crystal & case & functional & remark & result \\
\hline
m-ZrO$_2$ (001) slab in vacuum (P21/c, 2 cation layers) & 2 O replaced by 2 F apiece on each surface per 27 Å² cell & one-shot HSE06 on r2SCAN+rVV10 orbitals and geometries & not checked against measurements & surface energy (mean of both faces, relative to the crystal and free HF and H2O at 0 K) -1.00 J/m2; energy relative to the bulk monoclinic (P21/c) phase and free HF and H2O at 0 K -834.8 meV per cation; energy change from the bare film (per O replaced by 2 F, taking up HF and giving off H2O, negative if favorable) -2.257 eV; change in ionisation energy from the bare film (from the bulk band edge, mean of both faces) 2.48 eV \\
free-standing rutile (P42/mnm) TiO$_2$(100) slab with 6 cation layers & before adsorption & PBEsol on r2SCAN+rVV10 geometries & not checked against measurements & surface energy (mean of both faces) 0.81 J/m2; magnitude of the difference between its faces' vacuum levels 0.00 eV \\
m-HfO$_2$ (011) slab in vacuum (P21/c, 8 cation layers) & ε$_{xx}$ = ε$_{yy}$ = +3%, clean slab & r2SCAN+rVV10 & not checked against measurements & surface energy (mean of both faces, relative to the equally strained crystal) 1.83 J/m2; energy relative to the bulk monoclinic (P21/c) phase without strain 628.5 meV per cation; energy of the equally strained crystal that it was cut from relative to the bulk monoclinic (P21/c) phase without strain 62.2 meV per cation; magnitude of the difference between its faces' vacuum levels 0.00 eV \\
unsupported 8-cation-layer (101) slab cleaved from ferroelectric o-Hf$_{0.5}$Zr$_{0.5}$O$_2$ (Pca21) & spontaneous polarization along c, Hf and Zr on alternating atomic planes, positive surface decorated with Cl⁻ and negative surface with H⁺, each at 1 per 37 Å² & LDA on r2SCAN+rVV10 geometries & not checked against measurements & surface energy (mean of both faces, relative to the crystal and free HCl at 0 K) 1.27 J/m2; energy relative to the bulk monoclinic (P21/c) phase and free HCl at 0 K 409.1 meV per cation; energy of the crystal that it was cut from relative to the bulk monoclinic (P21/c) phase 43.3 meV per cation; energy change from the bare film (per pair of charges put on the faces, taking up HCl, negative if favorable) -3.592 eV \\
unsupported 8-cation-layer slab model of the (10$\bar{1}$0) surface of α-Al$_2$O$_3$ (corundum, R$\bar{3}$c) & indices in the a, b, c = 4.8, 4.8, 13.0 Å setting, adsorbate-free & LDA on r2SCAN+rVV10 geometries & not checked against measurements & surface energy (mean of both faces) 2.59 J/m2; energy relative to the bulk α (corundum, R-3c) phase 621.6 meV per cation; magnitude of the difference between its faces' vacuum levels 0.00 eV \\